Calculated properties

F2 Sn1 (space group P4₁2₁2, No. 92), +1.6% strain along [100], no Poisson relaxation / DFT-LDA / calculated electronic band gap 3.17 eV
TaW3S8 (space group Cm), +2% biaxial strain in the (100) plane, other dimensions held / DFT (PBE) / calculated electronic band gap 0.00 eV
W2MoS6O3 (space group Cmmm), at 2 GPa / DFT (PBE) / calculated electronic band gap 0.00 eV
high-temperature clinoenstatite (MgSiO₃), (010)-plane biaxial strain: -0.5% / HSE06@PBE / calculated electronic band gap 6.44 eV [experiment: unstrained MgSiO3 (enstatite, Pbca): band gap = 8.8 eV (300 K, normal-incidence specular reflectance)]
Ba1 Hf2 O6 Pb1 (space group P4/mmm, No. 123), at 5 GPa / HSE06@PBE / calculated electronic band gap 4.95 eV
Ga2Al2N3As (space group Pm), +2% uniaxial strain along [100] / WC / calculated electronic band gap 0.00 eV
Zn6SeTe5 (space group P3m1), +2% uniaxial strain along [1-100], other dimensions held / HSE06@PBE / calculated electronic band gap 1.46 eV
N8 Pb3 Si3 (space group P6̄, No. 174) / DFT (PBE) (remark: doubtful: the gap is so narrow that the bands may be crossed or inverted) / calculated electronic band gap 0.12 eV
Mo1 Si8 W3 (space group P2/m, No. 10), (010)-plane biaxial strain: -1.2% / DFT (PBEsol) / calculated electronic band gap 0.00 eV
Al3 C3 La1 (space group P6₃/mmc, No. 194) / PW91 / calculated electronic band gap 0.00 eV
Mo4S4SeTe3 (space group P3m1), +1% biaxial strain in the (0001) plane / rev-vdW-DF2 / calculated electronic band gap 0.00 eV
α-quartz SiO₂, (0001)-plane biaxial strain: -2.4% / HSE06@PBE / calculated electronic band gap 7.81 eV [experiment: unstrained SiO2 (hexagonal, P3121): band gap = 8.9 eV (direct)]
S4 Sn1 Ti1 (space group P3̄m1, No. 164) / DFT-LDA / calculated electronic band gap 0.27 eV
In3AlO6 (space group R3), +1.6% biaxial strain in the (0001) plane / DFT-LDA / calculated electronic band gap 1.23 eV
Ba1 F4 Zn1 (space group R3̄m, No. 166), at 10 GPa / GLLB-SC / calculated electronic band gap 7.92 eV
Ge1 N8 Si5 (space group Pm, No. 6), (001)-plane biaxial strain: +1.5% / HSE06@PBE / calculated electronic band gap 5.32 eV
Al1 Ga1 In2 O6 (space group P6̄m2, No. 187), (0001)-plane biaxial strain: +2% / HSE06 hybrid DFT / calculated electronic band gap 3.04 eV
SrCaTi2O6 (space group P4/mmm) / PW91 / calculated electronic band gap 1.93 eV
Nb5Mn5Si6 (space group P31m), at 6 GPa / WC / calculated electronic band gap 0.00 eV
novgorodovaite (CaCH₂O₃Cl), (001)-plane biaxial strain: -1% / DFT-LDA / calculated electronic band gap 3.37 eV
LuBa2Cu3O6 (space group P4/mmm), -2% biaxial strain in the (110) plane / r2SCAN meta-GGA / calculated electronic band gap 0.00 eV
Cd1 F6 Pt1 (space group R3̄, No. 148), in the unit cell of ZnPtF₆ / DFT (PBE) / calculated electronic band gap 2.30 eV
Ge1 O8 Si1 Sn2 (space group Cmm2, No. 35), -4.5% strain along [001], no Poisson relaxation / PBE+D3(BJ) / calculated electronic band gap 1.70 eV
In1 Sb1 (space group Immm, No. 71), (100)-plane biaxial strain: -1.5% / DFT (PBEsol) / calculated electronic band gap 0.00 eV [experiment: unstrained In1 Sb1 (zincblende, F-43m): band gap = 0.18 eV (298 K)]